Computed values

1. yttrium scandium selenide (YScSe) (space group No. 129): DFT-PBEsol (remark: without LO-TO splitting) maximum zone-center phonon frequency (no LO-TO splitting) 299 cm^-1
2. TiRhCoPb (space group F-43m): DFT-PBEsol (remark: not the ground state; without LO-TO splitting) maximum zone-center phonon frequency (no LO-TO splitting) 183 cm^-1
3. ordered Mg0.5Zn0.5Se0.5Te0.5 (space group No. 160): DFT-r2SCAN (remark: without LO-TO splitting) maximum zone-center phonon frequency (no LO-TO splitting) 308 cm^-1
4. Pd2Ge3 (space group P63/mmc): DFT-HSE06 (remark: without LO-TO splitting) maximum zone-center phonon frequency (no LO-TO splitting) 225 cm^-1
5. titanium ruthenium iridium silicide (TiRuIr2Si5) (space group No. 156): PET-OMat-S (machine-learned potential) (remark: without LO-TO splitting) maximum zone-center phonon frequency (no LO-TO splitting) 325 cm^-1
6. C14H4S12 (space group P-1), at 6 GPa: CHGNet 0.3.0+D3(BJ) (machine-learned potential) (remark: without LO-TO splitting) maximum zone-center phonon frequency (no LO-TO splitting) 3178 cm^-1
7. V2Ru3 (space group I4/mmm): MACE-MPA-0 (machine-learned potential) (remark: without LO-TO splitting) maximum zone-center phonon frequency (no LO-TO splitting) 272 cm^-1
8. cobalt silicide (Co5Si) (space group No. 189): PET-OMat-S (machine-learned potential) (remark: without LO-TO splitting) maximum zone-center phonon frequency (no LO-TO splitting) 334 cm^-1
9. PdPt4 intermetallic (space group No. 12): EAM (force field) (remark: without LO-TO splitting) maximum zone-center phonon frequency (no LO-TO splitting) 183 cm^-1
10. C26H10F4S4 (space group No. 14), 1.5 GPa: PET-MAD-S 1.6+D3(BJ) (machine-learned potential) (remark: without LO-TO splitting) maximum zone-center phonon frequency (no LO-TO splitting) 3244 cm^-1
11. titanium orthosilicate (space group No. 65): rigid-ion Morse (force field) (remark: without LO-TO splitting) maximum zone-center phonon frequency (no LO-TO splitting) 953 cm^-1
12. La2Ni17 (space group R-3m): DFT-PBEsol (remark: without LO-TO splitting) maximum zone-center phonon frequency (no LO-TO splitting) 338 cm^-1
13. hafnium zirconium nickel arsenide (HfZr2Ni4As4) (space group No. 6): SevenNet-l3i5 (machine-learned potential) (remark: without LO-TO splitting) maximum zone-center phonon frequency (no LO-TO splitting) 249 cm^-1
14. TlCu2InCl6 (space group R-3): PET-OMat-S (machine-learned potential) (remark: without LO-TO splitting) maximum zone-center phonon frequency (no LO-TO splitting) 267 cm^-1
15. potassium copper arsenide (K5CuAs2) (space group No. 166): PET-OMat-S (machine-learned potential) (remark: without LO-TO splitting) maximum zone-center phonon frequency (no LO-TO splitting) 250 cm^-1
16. Ba2Na3Se2Te2 (space group I4/mmm): PET-OMAD-S (machine-learned potential) (remark: without LO-TO splitting) maximum zone-center phonon frequency (no LO-TO splitting) 272 cm^-1
17. Co2Rh3Al3 intermetallic (space group No. 123): DFT-PBEsol (remark: without LO-TO splitting) maximum zone-center phonon frequency (no LO-TO splitting) 363 cm^-1
18. Ba3Fe2GeO9 (space group No. 164): DFT-PBEsol (remark: without LO-TO splitting) maximum zone-center phonon frequency (no LO-TO splitting) 633 cm^-1
19. RbNaMoF6 (space group P312): DFT-PBEsol (remark: without LO-TO splitting) maximum zone-center phonon frequency (no LO-TO splitting) 583 cm^-1
20. platinum selenide (Pt3Se4) (space group No. 12): DFT-PBEsol (remark: without LO-TO splitting) maximum zone-center phonon frequency (no LO-TO splitting) 216 cm^-1
21. Fe6AlSi (space group P4/mmm): DFT-HSE06 (remark: doubtful: it relaxed to a cell whose proportions differ from the given one's by over 8%; without LO-TO splitting) maximum zone-center phonon frequency (no LO-TO splitting) 353 cm^-1
22. ordered Ge0.5Si0.5O2 (space group No. 113), (100) in-plane biaxial strain of -0.8%: DFT-PBEsol (remark: without LO-TO splitting) maximum zone-center phonon frequency (no LO-TO splitting) 881 cm^-1
23. lanthanum silver oxide (La3AgO6) (space group No. 10): DFT-PBEsol (remark: without LO-TO splitting) maximum zone-center phonon frequency (no LO-TO splitting) 605 cm^-1
24. magnesium iron arsenide (MgFe6As4) (space group No. 187): PET-OMat-S (machine-learned potential) (remark: without LO-TO splitting) maximum zone-center phonon frequency (no LO-TO splitting) 324 cm^-1